Task: estimate the CCSD(T)//ωB97X-D3(BJ) result for dissociative electron ionisation of an isolated CHI3 molecule into CI3⁺, atomic hydrogen and 2 outgoing electrons.
Answer: thermochemical onset at 0 K 11.31 eV

Q: What does ωB97X-D3(BJ) give for the saddle point for WCl5 + Si(OCH3)(OSiH3)3 → W(OSi(OSiH3)3)Cl4 + CH3Cl on the gas-phase potential energy surface (doublet path, step 1 of 2; second reactant: a molecular model of a methoxy group; surface modeled: silica)?
A: The magnitude of ν_imag is 777 cm-1, the d(W–C) of the additional bond between the reactants is 3.56 angstrom, the Mayer bond index of the additional W–C bond joining the two reactants is 0.20, the Hirshfeld charge of the first reactant fragment is 0.00 e and the summed atomic spin populations Σρ_spin of the reactant 1 fragment is 0.41.

Task: estimate the HSE06 on r2SCAN geometries result for an O atom (bonded to 2 In and 2 Zn; 3.64 Å from the defect) at an O vacancy holding one H (charge -1; as H on metal; the missing O was bonded to 1 In, 1 Ga and 2 Zn; nearest metals Ga at 1.9 Å, In at 2.2 Å, Zn at 2.2 Å, Zn at 2.7 Å and Zn at 3.6 Å) in a-InGaZnO4 model prepared by cooling at 270 K/ps (remark: such values missed their lab check; a learned potential made the glass; it may ionize in a larger cell; metals trap two of the electrons, and in HSE06 such forms are almost never as stable as charge +1).
Answer: oxygen-17 quadrupolar coupling C_Q -2.63 MHz

Task: estimate the transition-state theory on rev-vdW-DF2//r2SCAN+rVV10 result for the reaction Si(SiH3)4(g) → Si(SiH3)3* + SiH3* (dissociative adsorption) at two neighbouring rebonded atoms at a step's foot (bare Si and bare Si) on H-covered Si(001)-(2×1) with rebonded SB step edges, apart from the reacting sites (4.73 nm² supercell) (remark: r2SCAN+rVV10 missed its lab check on barriers; a barrierless path may exist).
Answer: log₁₀ of the first-order rate constant for reaction from the adsorbed state, in s⁻¹, at 400 °C 9.8, log₁₀ of the first-order rate constant for reaction from the adsorbed state, in s⁻¹, at 600 °C 10.4, log₁₀ of the first-order rate constant for reaction from the adsorbed state, in s⁻¹, at 800 °C 10.8 and log₁₀ of the first-order rate constant for reaction from the adsorbed state, in s⁻¹, at 1000 °C 11.1

Q: What does HSE06 on r2SCAN geometries give for a Zn atom (bonded to 4 O; 2.49 Å from the defect) at an O vacancy holding two H (charge +2; as one H on metal and a hydroxyl; the missing O was bonded to 2 Ga and 1 Zn; nearest metals Ga at 1.9 Å, Ga at 2.0 Å, Zn at 2.9 Å, Ga at 3.3 Å and Ga at 3.3 Å) in amorphous In-Ga-Zn oxide (In:Ga:Zn = 1:3:2) (remark: such values missed their lab check; a learned potential made the glass; the sign means little, as η is near 1)?
A: The ⁶⁷Zn quadrupolar coupling constant C_Q is -11.8 MHz.

Task: estimate the ωB97X-D3(BJ) result for gaseous Sn(NH2)2⁻ (doublet, anion of: diamidotin).
Answer: shortest center-to-ligand Sn-N distance 2.129 angstrom, max. central atom-ligand distance d(Sn-N) 2.146 angstrom and N-Sn-N bond angle 91 degrees

Q: What does hybrid DFT (HSE06) give for a Ge_i center in ordered Hf0.5Zr0.5O2 (Pc) (ordered alloy, lowest-energy configuration along the migration path) (remark: a rival form or path lies close; not checked against measurements)?
A: The lowest principal value of the elastic dipole tensor for q = +4, EF = E_VBM (positive = expansive) is 15.8 eV, the middle eigenvalue of the elastic dipole tensor, charge state +4, EF at the valence band maximum (positive for lattice expansion) is 24.8 eV and the most positive principal value of the elastic dipole tensor for charge state +4, Fermi level pinned at the VBM (positive for an expansive defect) is 49.3 eV.

Q: What does DFT (r2SCAN) give for IrCuB (Fdd2) (r2SCAN structure, axes c < a < b)?
A: The ballistic conductance per unit area across the (001) plane is 0.215 ×10¹⁵ S/m², the ballistic conductance per unit area across the (100) plane is 0.167 ×10¹⁵ S/m², the ballistic conductance per unit area across the (010) plane is 0.193 ×10¹⁵ S/m², the ballistic conductance per unit area across the (110) plane is 0.191 ×10¹⁵ S/m², the ballistic conductance per unit area across the (101) plane is 0.206 ×10¹⁵ S/m² and the ballistic conductance per unit area across the (011) plane is 0.216 ×10¹⁵ S/m².